Computed values

ordered LaCuGe₀.₅Sn₀.₅ [P6̄m2, no. 187] by SevenNet-l3i5 (machine-learned potential) => elastic stiffness coefficient c44 26.22 GPa, Poisson's ratio from the Hill-averaged bulk and shear moduli 0.335, polycrystalline longitudinal elastic wave velocity vl 3.714 km s⁻¹, shear sound speed (polycrystalline) 1.850 km s⁻¹, ΘD (elastic) 215.3 K
CaO₈TiV₂ [I4̄m2, no. 119] by PET-MAD-S 1.6 (machine-learned potential) => elastic stiffness coefficient c44 29.02 GPa, Poisson's ratio from the Hill-averaged bulk and shear moduli 0.346, polycrystalline longitudinal elastic wave velocity vl 7.426 km s⁻¹, shear sound speed (polycrystalline) 3.603 km s⁻¹, ΘD (elastic) 528.9 K
GeSi₃Sn₂ [I4̄m2, no. 119] by PET-OMAD-S (machine-learned potential) => elastic stiffness coefficient c44 41.69 GPa, Poisson's ratio from the Hill-averaged bulk and shear moduli 0.276, hardness (Vickers, empirical estimate) 4.976 GPa, polycrystalline longitudinal elastic wave velocity vl 4.931 km s⁻¹, shear sound speed (polycrystalline) 2.743 km s⁻¹, ΘD (elastic) 311.4 K
AgCuLa₂ [P4/mmm, no. 123] by PET-OMat-S (machine-learned potential) => elastic stiffness coefficient c44 19.20 GPa, Poisson's ratio from the Hill-averaged bulk and shear moduli 0.335, polycrystalline longitudinal elastic wave velocity vl 3.248 km s⁻¹, shear sound speed (polycrystalline) 1.618 km s⁻¹, ΘD (elastic) 181.9 K
ordered Sr₀.₂₅Ba₀.₇₅S [P4/mmm, no. 123] by PET-OMat-S (machine-learned potential) => elastic stiffness coefficient c44 19.51 GPa, Poisson's ratio from the Hill-averaged bulk and shear moduli 0.248, polycrystalline longitudinal elastic wave velocity vl 4.344 km s⁻¹, shear sound speed (polycrystalline) 2.514 km s⁻¹, ΘD (elastic) 260.8 K
Fe₂PSiY [I4mm, no. 107] by SevenNet-l3i5 (machine-learned potential) => elastic stiffness coefficient c44 74.56 GPa, Poisson's ratio from the Hill-averaged bulk and shear moduli 0.283, polycrystalline longitudinal elastic wave velocity vl 6.358 km s⁻¹, shear sound speed (polycrystalline) 3.496 km s⁻¹, ΘD (elastic) 476.6 K
GeSe₂Ta [P6̄m2, no. 187] by PET-MAD-S 1.6 (machine-learned potential) => elastic stiffness coefficient c44 9.32 GPa, Poisson's ratio from the Hill-averaged bulk and shear moduli 0.330
Mo₈Pd [I4/mmm, no. 139] by PET-MAD-S 1.6 (machine-learned potential) => elastic stiffness coefficient c44 84.65 GPa, Poisson's ratio from the Hill-averaged bulk and shear moduli 0.326, polycrystalline longitudinal elastic wave velocity vl 5.370 km s⁻¹, shear sound speed (polycrystalline) 2.731 km s⁻¹, ΘD (elastic) 363.2 K
ordered Sn₁.₅Ge₁.₅Pb₂ [R3m, no. 160] by PET-OMat-S (machine-learned potential) => elastic stiffness coefficient c44 10.38 GPa, Poisson's ratio from the Hill-averaged bulk and shear moduli 0.358, polycrystalline longitudinal elastic wave velocity vl 2.692 km s⁻¹, shear sound speed (polycrystalline) 1.267 km s⁻¹, ΘD (elastic) 129.4 K
Ag₅W [R32, no. 155] by DFT-PBEsol => elastic stiffness coefficient c44 27.22 GPa, Poisson's ratio from the Hill-averaged bulk and shear moduli 0.371, polycrystalline longitudinal elastic wave velocity vl 4.134 km s⁻¹, shear sound speed (polycrystalline) 1.869 km s⁻¹, ΘD (elastic) 247.2 K
AgCa₂NSr [P4/mmm, no. 123] by PET-OMAD-S (machine-learned potential) => elastic stiffness coefficient c44 21.93 GPa, Poisson's ratio from the Hill-averaged bulk and shear moduli 0.255, polycrystalline longitudinal elastic wave velocity vl 4.522 km s⁻¹, shear sound speed (polycrystalline) 2.594 km s⁻¹, ΘD (elastic) 297.0 K
C₃Nb₃Ta [R3m, no. 160] by MACE-MPA-0 (machine-learned potential) => elastic stiffness coefficient c44 30.69 GPa, Poisson's ratio from the Hill-averaged bulk and shear moduli 0.379, polycrystalline longitudinal elastic wave velocity vl 6.359 km s⁻¹, shear sound speed (polycrystalline) 2.805 km s⁻¹, ΘD (elastic) 405.9 K
CsGaSbH [P3m1] by PET-OMat-S (machine-learned potential) => elastic stiffness coefficient c44 12.61 GPa, Poisson's ratio from the Hill-averaged bulk and shear moduli 0.277, polycrystalline longitudinal elastic wave velocity vl 2.946 km s⁻¹, shear sound speed (polycrystalline) 1.636 km s⁻¹, ΘD (elastic) 175.1 K
ordered HgS₀.₈Te₀.₂ [P3m1, no. 156] by MACE-MPA-0 (machine-learned potential) => elastic stiffness coefficient c44 11.43 GPa, Poisson's ratio from the Hill-averaged bulk and shear moduli 0.360, polycrystalline longitudinal elastic wave velocity vl 2.893 km s⁻¹, shear sound speed (polycrystalline) 1.354 km s⁻¹, ΘD (elastic) 147.6 K
CuMoPt [P6̄m2, no. 187] by PET-OMAD-S (machine-learned potential) => elastic stiffness coefficient c44 61.49 GPa, Poisson's ratio from the Hill-averaged bulk and shear moduli 0.333, polycrystalline longitudinal elastic wave velocity vl 5.103 km s⁻¹, shear sound speed (polycrystalline) 2.553 km s⁻¹, ΘD (elastic) 355.0 K
ScSbS [P4/nmm] by SevenNet-0 (machine-learned potential) => elastic stiffness coefficient c44 11.48 GPa, Poisson's ratio from the Hill-averaged bulk and shear moduli 0.349, polycrystalline longitudinal elastic wave velocity vl 4.276 km s⁻¹, shear sound speed (polycrystalline) 2.061 km s⁻¹, ΘD (elastic) 242.3 K
GaNi₂Pt [I4̄m2, no. 119] by MACE-MPA-0 (machine-learned potential) => elastic stiffness coefficient c44 83.56 GPa, Poisson's ratio from the Hill-averaged bulk and shear moduli 0.355, polycrystalline longitudinal elastic wave velocity vl 4.669 km s⁻¹, shear sound speed (polycrystalline) 2.213 km s⁻¹, ΘD (elastic) 316.9 K
Nb5MoC3N3 [P3m1] by PET-OMAD-S (machine-learned potential) => elastic stiffness coefficient c44 150.8 GPa, Poisson's ratio from the Hill-averaged bulk and shear moduli 0.271, polycrystalline longitudinal elastic wave velocity vl 7.880 km s⁻¹, shear sound speed (polycrystalline) 4.420 km s⁻¹, ΘD (elastic) 668.0 K
ordered Mg₀.₂Hg₀.₆Zn₀.₂Te [R3m, no. 160] by DFT-PBEsol => elastic stiffness coefficient c44 12.55 GPa, Poisson's ratio from the Hill-averaged bulk and shear moduli 0.345, polycrystalline longitudinal elastic wave velocity vl 3.016 km s⁻¹, shear sound speed (polycrystalline) 1.467 km s⁻¹, ΘD (elastic) 153.1 K
C₄Si₃Ti [P3m1, no. 156] by PET-OMat-S (machine-learned potential) => elastic stiffness coefficient c44 57.97 GPa, Poisson's ratio from the Hill-averaged bulk and shear moduli 0.266, polycrystalline longitudinal elastic wave velocity vl 9.905 km s⁻¹, shear sound speed (polycrystalline) 5.595 km s⁻¹, ΘD (elastic) 828.2 K
ordered Mg₀.₂₅Cd₀.₅Zn₀.₂₅Se [P4̄2m, no. 111] by PET-OMat-S (machine-learned potential) => elastic stiffness coefficient c44 25.93 GPa, Poisson's ratio from the Hill-averaged bulk and shear moduli 0.325, polycrystalline longitudinal elastic wave velocity vl 3.870 km s⁻¹, shear sound speed (polycrystalline) 1.970 km s⁻¹, ΘD (elastic) 217.8 K
Hg4SnSe5 [I4/mmm] by MACE-MPA-0 (machine-learned potential) => elastic stiffness coefficient c44 15.65 GPa, Poisson's ratio from the Hill-averaged bulk and shear moduli 0.345, polycrystalline longitudinal elastic wave velocity vl 2.891 km s⁻¹, shear sound speed (polycrystalline) 1.405 km s⁻¹, ΘD (elastic) 160.3 K
Al₂Co₇ [P3̄m1, no. 164] by EAM (force field) => elastic stiffness coefficient c44 49.40 GPa, Poisson's ratio from the Hill-averaged bulk and shear moduli 0.357, polycrystalline longitudinal elastic wave velocity vl 5.944 km s⁻¹, shear sound speed (polycrystalline) 2.803 km s⁻¹, ΘD (elastic) 411.0 K
ordered LiIn₀.₅Ga₀.₅Te₂ [I4̄2m, no. 121] by MACE-MPA-0 (machine-learned potential) => elastic stiffness coefficient c44 15.64 GPa, Poisson's ratio from the Hill-averaged bulk and shear moduli 0.313, polycrystalline longitudinal elastic wave velocity vl 3.054 km s⁻¹, shear sound speed (polycrystalline) 1.593 km s⁻¹, ΘD (elastic) 167.4 K